{"compound": "In-Ga-Zn oxide (amorphous, 1:1:2 metal atomic ratio)", "system": "O atom (bonded to 1 In, 1 Ga and 2 Zn; 3.86 Å from the defect) at an O vacancy holding two H (charge +2; as one H on metal and a hydroxyl; the missing O was bonded to 1 In and 3 Zn; nearest metals Zn at 2.0 Å, Zn at 2.0 Å, In at 2.1 Å, Zn at 2.4 Å and Zn at 3.6 Å)", "method": "HSE06 on r²SCAN geometries", "remark": "such values missed their lab check; a learned potential made the glass", "quadrupole coupling C_Q of ¹⁷O [MHz]": -2.83}
{"compound": "CHCCHC* → 2 CHC* on O-precovered Ru(0001) (3.9 O/nm²)", "system": "1.02 nm² cell", "method": "harmonic transition-state theory on rev-vdW-DF2", "remark": "this method missed its lab check on clean surfaces' barriers; the layer rearranges into a higher form than its reference, and a lower one may exist", "log10 of the forward rate constant in s⁻¹ (200 °C)": -2.0, "log10 of the forward rate constant in s⁻¹ (300 °C)": 0.8, "log10 of the forward rate constant in s⁻¹ (400 °C)": 2.7, "log10 of the backward rate constant in s⁻¹ (300 °C, per site at unit coverages)": 3.7}